Simulation summary

ZnTiN$_{2}$ (P3m1, #156)
functional: r2SCAN
ab-plane effective electron mass: 1.9 m_0
electron effective mass along [001]: 2.1 m_0

Be$_{4}$MnSe$_{5}$ (I$\bar{4}$, #82)
functional: r2SCAN
ab-plane effective electron mass: 1.1 m_0
electron effective mass along [001]: 0.97 m_0